Calculated properties

| compound | space group | case | functional | remark | result |
|---|---|---|---|---|---|
| W(110), with half a layer of O in threefold hollows (2×1) | - | Mo atom (in C5MoO5; bonded to 5 C, and to O of the surface) of reacted Mo(CO)6 (split into C5MoO5 (on O) and CO (on W)), coverage 0.88 per nm² | RPBE ΔSCF on r²SCAN+rVV10 geometries | its lab check passed, but had no case like this; its calibration, in a metal, may not carry over; other products may be lower; less sure for a transition metal in a compound | BE(Mo 3d5/2) relative to the Fermi edge with single-line experimental calibration 228.11 eV |
| α-quartz GeO2 | P3121 | Mg on Ge's site, charge -1, spin 1/2, about C2 symmetry, nucleus: Ge with 4 O at 1.74 to 1.76 Å, 1.74 Å from the atom with the most spin, mean of 2 alike | hybrid DFT (HSE06) | - | nuclear quadrupole coupling constant CQ of ⁷³Ge 19.7 MHz; η 0.68; net unpaired spin inside the atomic Voronoi polyhedron -0.005 electrons; s-orbital spin population in the atom's PAW sphere -0.005 electrons; p-orbital spin population in the atom's PAW sphere -0.007 electrons; d-projected spin magnetization within the atom's PAW sphere 0.005 electrons |
| Hf(CH3O)4 + SiH2Cl2 → Hf(CH3O)3Cl + SiH2ClOCH3 (gas-phase ligand exchange) | - | - | transition-state theory with Eckart tunneling on PW6B95-D3(BJ)//ωB97X-D3(BJ) | not checked against measurements; overstated, as the saddle lies below the reactants | log10(k∞/cm³ molecule⁻¹ s⁻¹) at 100 °C -12.5; log10(k∞/cm³ molecule⁻¹ s⁻¹) at 200 °C -13.1; log10(k∞/cm³ molecule⁻¹ s⁻¹) at 300 °C -13.4; log10(k∞/cm³ molecule⁻¹ s⁻¹) at 400 °C -13.6 |
| cubic nickel monoaluminide | Pm-3m, No. 221 | kink in a step parallel to the [1-11] direction on the (110) facet, unreconstructed, from the vicinal (6 5 -2) and (10 7 -2) surfaces with kinks 8.3 and 11.6 Å apart and terraces 7.7 and 8.5 Å wide, mean of its four sorts of kink | r²SCAN+rVV10 on rescaled PBEsol geometries | this method missed its lab check; not converged with the slab's thickness or the k-mesh; negative in at least one functional, perhaps from numerical error or the kinks' interaction | kink creation energy 308 meV |
| p(2×2) asymmetric-dimer reconstruction of clean Ge(100) | - | C atom (bonded to 3 H and C; one of 2 alike) of intact adsorbed Ru(EtCp)2, coverage 0.78 per nm² | HSE06 ΔSCF on r²SCAN+rVV10 geometries | its lab check passed, but had no case like this; partly dissociated, with a bond stretched by over 18% | C 1s core ionization energy (relative to the vacuum level of the surface with no adsorbate, calibrated using one experimental peak) 289.95 eV |
| hexagonal rhenium | P6_3/mmc, No. 194 | substitutional Mn solute on the Re site at the (0001) deformation fault (I2) | PBEsol on r²SCAN geometries | not checked against measurements; this method finds another magnetic state | segregation energy at the site closest to the fault plane (negative = bound) -0.070 eV |
| rutile GeO2 (P42/mnm) with Zr on 4.17% of the Ge sites (1.5×10²¹ cm⁻³) | - | periodic array of neutral dopants, at the undoped r2SCAN lattice, no spin-orbit coupling | HSE06 on r²SCAN geometries | not checked against measurements | centroid of the second-lowest Zr d resonance in the conduction band, measured from the valence band maximum 6.46 eV; bottom of the second-lowest Zr d level in the conduction band above the valence band edge 6.33 eV; top of the second-lowest Zr d level in the conduction band above the valence band edge 6.53 eV; occupation of the second-lowest Zr d level in the conduction band 0.0 %; Zr character of the second-lowest Zr d resonance in the conduction band 57 % |
| a-Ni36Al24C40 | - | melt-quenched | DFT (PBEsol) | some light atoms bonded to each other; not fully relaxed; a learned potential made the glass | typical distance from Al to the nearest atom of the same element 2.79 Å; characteristic distance from Al to its nearest Ni neighbour 2.39 Å; characteristic distance from Al to its nearest C neighbour 2.05 Å; typical distance from Ni to the nearest atom of the same element 2.47 Å; characteristic distance from Ni to its nearest C neighbour 1.90 Å; typical distance from C to the nearest atom of the same element 1.38 Å |
| the reaction Si3H8* → SiH3SiHSiH3* + H* on Si-terminated IrSi(011) (axes b < a < c) precovered with 8.9 Cl per nm² | - | 1.57 nm² cell | r²SCAN+rVV10//rev-vdW-DF2 | not checked against measurements; the layer rearranges into a higher form than its reference, and a lower one may exist | ΔEr (each adsorbed species calculated separately) -1.24 eV |
| amorphous In-Ga-Zn oxide (In:Ga:Zn = 3:2:1) | - | O atom (bonded to 1 In, 1 Ga and 1 Zn; 3.38 Å from the defect) at an O vacancy (charge +2; the missing O was bonded to 1 In, 1 Ga and 1 Zn; nearest metals Ga at 2.1 Å, Zn at 2.1 Å, In at 2.2 Å, Ga at 3.1 Å and Ga at 3.3 Å) | DFT (r2SCAN) | not checked against measurements; a learned potential made the glass; without the cell's charged background, about 0.2 eV higher per unit of positive charge; with the core hole its sign may differ | initial-state chemical shift of the O 1s binding energy from its mean in the defect-free film 0.38 eV; initial-state O 1s core-level shift (CLS) from the same atom's binding energy in the pristine structure -0.01 eV |
| Si3Ge (P-4m2) containing 1.5×10²¹ Tl atoms/cm³ in place of 12.5% of the Ge atoms | - | ordered alloy, periodic array of neutral dopants, at the undoped r2SCAN lattice, no spin-orbit coupling | LAK on r²SCAN geometries | the same calculation in HSE06 missed its lab check | calculated energy gap change of the dopant-free host with an equal number of holes in a homogeneous neutralizing background 0.030 eV; optical effective mass of the undoped host with the same number of holes in a jellium background 0.391 m₀; unscreened plasma energy of the undoped host at the same hole concentration with a jellium background 2.31 eV |
| CH3CH2CH3_ads on iridium (100) | - | - | detailed balance with unit sticking on optB88-vdW//rev-vdW-DF2 | the same calculation in rev-vdW-DF2 missed its lab check on binding energies | log10(kd/s⁻¹) for desorption at 200 °C 9.9; log10(kd/s⁻¹) for desorption at 300 °C 10.8; log10(kd/s⁻¹) for desorption at 400 °C 11.4 |
| β-silicon nitride | - | substitutional P impurity at the Si site paired with a substitutional Ge impurity at the Si site, charge 0, spin 1/2, about C1 symmetry, nucleus: N with 1 P at 1.57 Å, 1 Si at 1.72 Å and 1 Ge at 2.02 Å, 2.02 Å from the atom with the most spin | r²SCAN on HSE06 geometries | this charge is never the stable one; in a test radical the isotropic part was over 25% off the all-electron value | isotropic ¹⁴N hfcc 121 MHz; axial part b of the ¹⁴N hyperfine interaction (A∥ = a_iso + 2b) 5.35 MHz |
| non-crystalline Ga-Zn oxide of metal composition Ga:Zn = 5:1 | - | O atom (bonded to 3 Ga; 3.38 Å from the defect) at an O vacancy (charge +2; the missing O was bonded to 3 Ga; nearest metals Ga at 1.9 Å, Ga at 2.8 Å, Ga at 2.9 Å, Ga at 3.1 Å and Ga at 3.6 Å) | DFT (r2SCAN) | such values missed their lab check; a learned potential made the glass; includes a lasting rearrangement of the glass | C_Q (e²qQ/h) of ¹⁷O 5.57 MHz; quadrupole asymmetry parameter η 0.26 |
| orthorhombic Hf0.5Zr0.5O2 capacitor with TiN(111) electrodes and an excess of 5.6 oxygen atoms per nm² | - | Zr atom (bonded to 5 O at 2.01 to 2.19 Å; 2.1 Å from the defect's centre; 3.0 Å into the orthorhombic Hf0.5Zr0.5O2 from the electrode's outer plane that the polarization points away from) at an O vacancy (4.0 Å into the orthorhombic Hf0.5Zr0.5O2 from the electrode's outer plane that the polarization points away from) in a stack | PBEsol ΔSCF on r²SCAN geometries | atoms' shifts narrowly missed their lab check; one small model of the interface; the oxide has a head-to-head domain wall; a final state screened by an electron from the metal, up to 1 eV under the poorly screened one; the oxide's binding energies are probably too high | Zr 3d binding energy relative to gas-phase ZrF4 (solid referenced to the Fermi level, gas to the vacuum level) -9.53 eV |
| gaseous Mo(CO)5(SMe2) | - | name: pentacarbonyl(dimethyl sulfide)molybdenum | G0W0@ωB97X-D3(BJ)//ωB97X-D3(BJ) | not checked against measurements | electron binding energy of occupied level 13, numbered downward from the highest with degenerate levels taken together 15.7 eV; electron binding energy of occupied level 14, numbered downward from the highest with degenerate levels taken together 15.8 eV; electron binding energy of occupied level 15, numbered downward from the highest with degenerate levels taken together 16.1 eV; electron binding energy of occupied level 16, numbered downward from the highest with degenerate levels taken together 16.3 eV; electron binding energy of occupied level 17, numbered downward from the highest with degenerate levels taken together 17.9 eV; electron binding energy of occupied level 18, numbered downward from the highest with degenerate levels taken together 18.5 eV |
| hexagonal gallium nitride | - | substitutional Fe impurity at the Ga site paired with a substitutional Cd impurity at the Ga site, charge 0, spin 2, about C1 symmetry, nucleus: N with 3 Ga at 1.95 to 1.97 Å and 1 Fe at 1.96 Å, 1.96 Å from the atom with the most spin | hybrid DFT (HSE06) | - | p-orbital spin population in the atom's PAW sphere 0.099 electrons |
| hydroxylated HfO2(-111) of the monoclinic phase, with 2.3 terminal and 2.3 bridging OH groups per nm² | - | reaction O-GaMe2* + H2O → O-GaMe(OH)* + CH4 (co-reactant's ligand exchange; following O-H* + GaMe3 → O-GaMe2* + CH4; the grafted Ga is bonded to one O and one OH of the surface), 1.31 nm² cell | rev-vdW-DF2//r²SCAN+rVV10 | not checked against measurements | E(pre-reaction complex) − E(surface) − E(gas-phase reactant) -1.27 eV; reaction energy after byproduct desorption, relative to the separated reactants -1.63 eV; reaction energy ΔE from non-interacting reactants to adsorbed products, desorption not included -1.85 eV; energy change on desorption of the product molecule (adsorbed → gas) 0.22 eV |
| cubic ordered Mg0.125Zn0.875Se | F-43m, No. 216 | substitutional P impurity at the Zn site, an ordered alloy, on the 24g site with 4 Se neighbours at a mean 2.46 Å, with the pure elements as reservoirs | rev-vdW-DF2 with HSE06 band edges | not checked against measurements | energy of defect formation with the Fermi level at the gap centre 3.05 eV; equilibrium charge state for a mid-gap Fermi level 1 e |
| the reaction MoO2I2(g) + 2 N2H4(g) → Mo(s) + 2 H2(g) + I2(g) + 2 N2(g) + 2 H2O(g) | - | - | r²SCAN+rVV10//rev-vdW-DF2 | this method missed its lab check, putting depositions too far uphill | ΔE_rxn (electronic) 0.38 eV; thermodynamic driving force as ΔG of reaction at 200 °C, each gas at 1 bar -2.67 eV; thermodynamic driving force as ΔG of reaction at 300 °C, each gas at 1 bar -3.18 eV; thermodynamic driving force as ΔG of reaction at 400 °C, each gas at 1 bar -3.69 eV |
| the intermediate in the aqueous cleavage of the Si-O bond of Si(OH)F2-OSi(OH)3 (a cluster model of SiO2) by water (helped by NH3) | - | 3 further explicit waters, etchant at 1 mol/L, associative path; at this point: adduct | B3LYP-D4/C-PCM | - | distance between the central Si and the leaving O 1.662 Å |
| diffusion of the Al vacancy along the coincidence interface of Al-terminated θ-CuAl2(001) with Ta-terminated WC-type TaN(0001) | - | matched at 3:15 surface cells, rotated by 15°, TaN strained by 0.1% and -3.7% | DFT (PBEsol) | the same calculation in r2SCAN missed its lab check; an idealized interface | energy barrier to migration along [010] 1.03 eV; energy barrier to migration along [-100] 1.03 eV; lowest-direction migration energy relative to bulk 0.51 eV; migration barrier in the easiest direction minus the bulk's, plus the segregation energy -0.41 eV |
| tetragonal Ti2CN | I4_1/amd, No. 141 | Mn–vacancy pair moving on the Ti sublattice, an ordered alloy | optB86b-vdW on r²SCAN geometries | not checked against measurements | impurity–vacancy binding energy (positive if attractive) 0.35 eV |
| α-quartz silica | P3_221, No. 154 | Si-site vacancy paired with a substitutional P impurity at the Si site, in its lowest form at each charge | hybrid DFT (HSE06) | depends on the cell's size; not checked against measurements | defect relaxation volume for q = 0 -20.3 Å3 |
| non-crystalline Ga-Zn oxide of metal composition Ga:Zn = 1:2 | - | O atom (neighbours Ga at 1.87 Å (which has 4 O), Zn at 2.00 Å (4 O), Zn at 2.05 Å (4 O), Zn at 2.13 Å (4 O)), defect-free, quenched sample 7 | r²SCAN ΔSCF | not checked against measurements; a learned potential made the glass | ΔBE(O 1s) relative to the O mean in the defect-free film -0.11 eV |
| aqueous cleavage of the Si-O bond of Si-OH at a corner of the cage Si4O6, whose other corners bear H (a cluster model of SiO2) by HF2⁻ | - | 3 further explicit waters, etchant at 1 mol/L, associative path | LC-ωPBE-D3(BJ)/SMD//B3LYP-D4 | this method missed its lab check | Gibbs energy of activation Δ‡G for TS1 measured from the isolated reactants (formation of the Si-F bond, 25 °C) 37.4 kJ mol⁻¹; ΔG‡ of TS2 measured from the separated reactants at 25 °C (Si–F formation with 3 H transfers) 35.3 kJ mol⁻¹; G(INT2, adduct) − G(separated reactants) at 25 °C -19.0 kJ mol⁻¹; Gibbs free energy of TS3 (Si-O bond cleavage) relative to the separated reactants at 25 °C 12.7 kJ mol⁻¹ |
| a-InGaZnO (In:Ga:Zn = 1:2:1) | - | In atom (with a share of the trapped electrons; neighbours O at 2.11, 2.25, 2.40 and 2.42 Å; nearest metal Ga at 2.63 Å; 1.39 Å from the defect) at an O vacancy with one H 3.9 Å away (charge -1; as H on metal; the missing O was bonded to 1 In and 2 Ga; the metals nearest to the vacant site are In at 1.4 Å, Ga at 1.7 Å, Zn at 2.2 Å, Ga at 2.8 Å and Zn at 3.6 Å) | HSE06 on r²SCAN geometries | such values missed their lab check, which had only other elements; a learned potential made the glass; metals trap two of the electrons, and in HSE06 such forms are almost never as stable as charge +1 | QCC C_Q for In-115 -515 MHz; quadrupole asymmetry parameter η 0.17 |
| Al | Fm-3m | randomly placed Mo atoms on Al sites, 5.8 per 100 lattice sites | DFT (PBEsol) | - | atomic RMSD from ideal lattice sites 0.09 Å; ε₁,max over all cells, relative to the perfect crystal at equal volume, ±2 points 0.7 % |
| interstitial-type O defect near the boundary of non-crystalline HfO2 on non-crystalline InGaZnO4 | - | 0.0 Å into the amorphous HfO2 from interface 1, bonded to 2 O at charge +2, bonded to 1 Ga + 1 Hf + 1 Zn at charge -2 | hybrid DFT (HSE06) | one site in one model; the glass itself may hold the carrier; its depth differs with its charge; this method missed its lab check | +2/+1 trap level above the valence band edge of amorphous InGaZnO4 0.82 eV; Ec − E(+2/+1), amorphous InGaZnO4 1.80 eV; +2/+1 trap level above the valence band edge of amorphous HfO2 0.56 eV; Ec − E(+2/+1), amorphous HfO2 4.99 eV |
| the gas-phase protolysis Ni(CH2CHCH2)Cp + CH3CH2OH → Ni(CH2CHCH2)(CH3CH2O) + CpH | - | - | ωB97X-D3(BJ) | - | distance between the newly bonded Ni and O atoms in the first product 1.74 Å; Mayer bond order between the newly bonded Ni and O atoms in the first product 0.89; Hirshfeld stockholder charge on the first product's nickel atom 0.19 e; length of the newly formed H–C bond in the second product 1.11 Å; BO_Mayer(H–C) of the new bond in product 2 0.92 |
| bare Ag(111) | - | ordered monolayer of the phosphonic acid C18H39O3P (R-PO(OH)2 → RPO3* + H2, R = octadecyl), 4.63 molecules per nm², 1 per cell | BEEF-vdW on rev-vdW-DF2 geometries | this kind of calculation missed its lab check; such changes were mostly too negative | work function change upon coating 0.75 eV |
| 4H-silicon carbide | - | substitutional Mg impurity at the Si site paired with a substitutional Mg impurity at the Si site, on the hexagonal site of Si and the quasi-cubic site of Si, net spin 2 μB at charge 0 and 3 μB at charge -1, in a metastable form at charge 0 | hybrid DFT (HSE06) | may be a broken-symmetry spin state; the spin is unsure; from an extrapolated curve; such barriers missed their lab check, and real ones can be far lower | classical thermal barrier for hole capture from the 1D configuration-coordinate model, starting charge state -1 0.13 eV |